At the r²SCAN+rVV10 level, the reaction MoO2Cl2 → MoO2Cl* + Cl* at a full inhibitor layer of aniline (bound by aniline → C6H6N* + ½ H2; 3.9 per nm²), less one molecule per cell, on (110)-oriented Mo with a (2×1) superstructure of O in threefold hollows (one O per two surface Mo atoms) (1.82 nm² cell) (remark: the inhibitors move aside, over an unknown barrier) shows a reacting Mo-Cl distance at the transition state (shorter of two) of 2.54 Å, a reacting Mo-Cl distance at the transition state (longer of two) of 2.99 Å and a reacting Mo-O distance at the transition state of 2.31 Å.

At the r²SCAN+rVV10 level, the reaction MoCl5 → MoCl4* + Cl* at a full inhibitor layer of acetylacetone (enol) (bound by Hacac + OH* → C5H7O2* + H2O; 2.5 per nm²) on disordered RuO₂ on Ru(0001) with an OH density of 3.8 nm⁻² (ruthenium native-oxide model) (1.57 nm² cell) (remark: one patch of a glass that a learned potential made) shows a reacting Mo-Cl distance at the transition state of 3.12 Å and a reacting Cl-Ru distance at the transition state of 2.37 Å.

At the r²SCAN+rVV10 level, the reaction MoCl5 → MoCl4* + Cl* at a full inhibitor layer of butanethiol (bound by BuSH → C4H9S* + ½ H2; 5.6 per nm²), less one molecule per cell, on bare copper(110) (1.08 nm² cell) (remark: the inhibitors move aside, over an unknown barrier) shows a reacting Mo-Cl distance at the transition state of 2.84 Å, a reacting Mo-Cu distance at the transition state of 4.36 Å and a reacting Cl-Cu distance at the transition state of 3.84 Å.

At the r²SCAN+rVV10 level, the reaction MoO2Cl2 → MoO2Cl* + Cl* at a full inhibitor layer of aniline (bound by aniline → C6H6N* + ½ H2; 3.3 per nm²) on bare ruthenium(101̄0) (0.92 nm² cell) (remark: an unconfirmed saddle; r2SCAN+rVV10's magnetism here may be an artefact; the inhibitors move aside, over an unknown barrier) shows a reacting Mo-Cl distance at the transition state of 3.33 Å, a reacting Mo-Ru distance at the transition state of 3.74 Å and a reacting Cl-Ru distance at the transition state of 2.36 Å.